## 2H-tungsten diselenide (No. 194), substitutional chlorine impurity at the selenium site (Cl_Se), 2H, expt. lattice, +1 charge state
DFT-r2SCAN results
remark: such values missed their lab check, which had only other elements
initial-state W 4f BE shift vs. the perfect crystal (avg. of 3 atoms, 2.5 Å from defect center): 0.66 eV
initial-state shift in Se 3d core-electron binding energy (ΔCEBE) from its perfect-crystal value, for a single atom 3.2 Å from the defect center: 0.46 eV
initial-state Se 3d BE shift vs. the perfect crystal (avg. of 6 atoms, 3.3 Å from defect center): 0.39 eV
initial-state Se 3d BE shift vs. the perfect crystal (avg. of 3 atoms, 3.8 Å from defect center): 0.17 eV
initial-state W 4f BE shift vs. the perfect crystal (avg. of 2 atoms, 4.1 Å from defect center): 0.38 eV
initial-state Se 3d BE shift vs. the perfect crystal (avg. of 4 atoms, 4.6 Å from defect center): 0.44 eV

## gas-phase ion-pair formation e⁻ + AlH3(PMe3) → AlH3⁻ + PMe3⁺ + e⁻
CCSD(T)//ωB97X-D3(BJ) results
remark: not checked against measurements
thermodynamic energy threshold E_thr at 0 K: 8.57 eV

## amorphous In-Zn-O with In:Zn = 2:1, O vacancy holding one H (charge 0; as H on metal; the missing O was bonded to 2 In and 1 Zn; nearest metals In at 2.0 Å, In at 2.0 Å, Zn at 3.0 Å, Zn at 3.3 Å and In at 3.7 Å)
LAK on r2SCAN geometries results
remark: not checked against measurements; a learned potential made the glass; it may ionize in a larger cell; this form is never the stable one in HSE06
root-mean-square width of the entire electron spin resonance spectrum arising from indium, gallium and hydrogen hyperfine interactions: 474.9 mT
standard deviation of the full EPR spectrum due to In, Ga and H hyperfine splittings excluding the largest-contributing nucleus: 30.7 mT
spin-density participation ratio normalised to a cell of about 170 atoms: 0.033

## bare Mo(110) slab, surface Mo atom (bonded to H and 10 Mo; level with the adsorbate-free surface's top heavy atom; one of 2 alike) beside reacted B2H6 (split into B2H5 (on Mo) and H (on Mo)), at a coverage of 0.89/nm²
r2SCAN+rVV10 results
remark: other products may be lower
Mo–H bond length: 1.91 Å
shortest Mo–Mo bond: 2.64 Å
length of the longest molybdenum–molybdenum bond: 3.14 Å

## silicon-I, pair made of aluminum at a substitutional site and an interstitial oxygen atom (Al_Si–O_i), charge 0, spin 1/2, about Cs symmetry, nucleus: Si with 4 Si at 2.35 to 2.36 Å, 3.64 Å from the atom with the most spin
DD-PBE0 on HSE06 geometries results
remark: this charge is never the stable one; probably depends on the cell's size; sensitive to the k-mesh; the isotropic part lacks core polarization
isotropic ²⁹Si hyperfine parameter A_iso: -15.0 MHz
A_dip(²⁹Si) (A∥ = A_iso + 2A_dip): -6.11 MHz

## the reaction CNH2* → CNH* + H* on Si-terminated NbSi2(10-12)
r2SCAN+rVV10//rev-vdW-DF2 results
remark: not checked against measurements; the surface itself rearranges
Δ_rE for separately adsorbed species: -0.54 eV

## thermal ALD of Al3Ta on Al-terminated Al3Ta(110) from TaCp(CO)4, then AlCl3, then H2, doses: 10 Pa for 2 s then 100 Pa for 10 s then 100 Pa for 10 s, with 5 s purges
a mean-field microkinetic model on r2SCAN+rVV10//rev-vdW-DF2 (worse than guessing on published processes) results
remark: this model missed its lab check; the model has no sink for the precursor's carbon, so any that stays limits growth; saturation is unsure, as dense layers rebuild the surface; no growth of Al3Ta, with solid TaC favoured; that may be false, as this functional puts deposition too far uphill; not yet steady
net Al gain per ALD cycle at a substrate temperature of 300 °C: -0.011 atoms/nm²
net Ta gain per ALD cycle at a substrate temperature of 300 °C: 0.00 atoms/nm²
net Al gain per ALD cycle at a substrate temperature of 400 °C: -0.13 atoms/nm²
net Ta gain per ALD cycle at a substrate temperature of 400 °C: 0.00 atoms/nm²

## the aqueous oxidation of the Si-Si bond of SiH(SiH3)2-SiH3 (a cluster model of silicon) by H2O2 with NH3, 3 further explicit waters, etchant at 1 mol/L, its parts already together, multistep oxidation
LC-ωPBE-D3(BJ)/SMD//B3LYP-D4 results
remark: this method missed its lab check
Gibbs free energy barrier at 25 °C (largest rise from the reactants or any preceding minimum): 114.4 kJ/mol
common logarithm of the transition-state theory (TST) rate per bond per second with 1 molar pre-associated etchant at 25 °C: -7.3